DFT results

## capture of a free electron by vapor-phase Ga(GeH<sub>3</sub>)Cl<sub>2</sub> with dissociation to GaCl<sub>2</sub>⁻ + GeH<sub>3</sub>
ωB97M-V//ωB97X-D3(BJ) results
remark: not checked against measurements
thermochemical threshold at 0 K: -0.32 eV

## gas-phase C<sub>2</sub>H<sub>4</sub>⁺ formation via e⁻ + AlH<sub>3</sub>(C<sub>2</sub>H<sub>4</sub>) → AlH<sub>3</sub> + C<sub>2</sub>H<sub>4</sub>⁺ + 2e⁻
r2SCAN-D4//ωB97X-D3(BJ) results
remark: not checked against measurements
thermochemical threshold at 0 K: 10.67 eV

## reaction Ni(CO)<sub>2</sub>(OH<sub>2</sub>)(g) + e⁻ → Ni(CO)(OH<sub>2</sub>)⁺(g) + CO(g) + 2e⁻
r2SCAN-D4//ωB97X-D3(BJ) results
remark: not checked against measurements; the double hybrid and the other functionals disagree
thermochemical threshold at 0 K: 8.81 eV

## gas-phase dissociative ionization e⁻ + HfEt(NMe2) → HfEt⁺ (rearranged) + NMe2 + 2 e⁻
B2GP-PLYP-D3(BJ)//ωB97X-D3(BJ) results
remark: not checked against measurements; the spin-orbit correction may lower a closed shell slightly too much
thermochemical threshold at 0 K: 10.38 eV

## gas-phase dissociative ionization e⁻ + Ta(NtBu)(NH2)2 → Ta(NH2)2 + NtBu⁺ (rearranged) + 2 e⁻
B2GP-PLYP-D3(BJ)//ωB97X-D3(BJ) results
remark: not checked against measurements
thermochemical threshold at 0 K: 12.27 eV

## gas-phase dissociative ionization e⁻ + Te(iPr)F → TeF⁺ + iPr + 2 e⁻
B2GP-PLYP-D3(BJ)//ωB97X-D3(BJ) results
remark: not checked against measurements
thermochemical threshold at 0 K: 11.25 eV

## SeS⁻ + S dissociation channel of electron attachment to an isolated SeS<sub>2</sub> molecule
r2SCAN-D4//ωB97X-D3(BJ) results
remark: not checked against measurements
thermochemical threshold at 0 K: 0.81 eV

## gas-phase dissociative electron attachment e⁻ + Al(CH2SiMe3)Cl2 → AlCl2⁻ + CH2SiMe3
B2GP-PLYP-D3(BJ)//ωB97X-D3(BJ) results
remark: not checked against measurements
thermochemical threshold at 0 K: 1.37 eV

## gas-phase dissociative ionization e⁻ + SiMe(NH2) → Si(NH2)⁺ + CH3 + 2 e⁻
B2GP-PLYP-D3(BJ)//ωB97X-D3(BJ) results
remark: not checked against measurements
thermochemical threshold at 0 K: 9.81 eV

## the gas-phase dissociative electron attachment e⁻ + InMe(CF3) → InMe⁻ + CF3
r2SCAN-D4//ωB97X-D3(BJ) results
remark: not checked against measurements
thermochemical threshold at 0 K: 0.89 eV

## the gas-phase dissociative ionization e⁻ + BH(NEt2) → B(NEt2)⁺ + H + 2 e⁻
B2GP-PLYP-D3(BJ)//ωB97X-D3(BJ) results
remark: not checked against measurements
thermochemical threshold at 0 K: 10.87 eV

## the gas-phase dissociative ionization e⁻ + WFCl2 → WCl2⁺ + F + 2 e⁻
r2SCAN-D4//ωB97X-D3(BJ) results
remark: not checked against measurements
thermochemical threshold at 0 K: 13.73 eV

## gas-phase dissociative ionization e⁻ + Se(vinyl)2 → Se(vinyl) + C2H3⁺ + 2 e⁻
PBE0-D3(BJ)//ωB97X-D3(BJ) results
remark: not checked against measurements
thermochemical threshold at 0 K: 11.69 eV

## reaction CFCl(g) + e⁻ → CCl⁺(g) + F(g) + 2e⁻
PBE0-D3(BJ)//ωB97X-D3(BJ) results
thermochemical threshold at 0 K: 13.97 eV

## gas-phase ion-pair formation e⁻ + MgMe → Mg⁺ + CH3⁻ + e⁻
ωB97M-V//ωB97X-D3(BJ) results
remark: not checked against measurements
thermochemical threshold at 0 K: 8.56 eV

## gas-phase ionizing electron–CF<sub>3</sub>CHF collision yielding F + CF<sub>3</sub>CH⁺ + 2e with the ion in a rearranged structure, parent molecule: 1,2,2,2-tetrafluoroethyl radical
B2GP-PLYP-D3(BJ)//ωB97X-D3(BJ) results
remark: not checked against measurements
thermochemical threshold at 0 K: 12.76 eV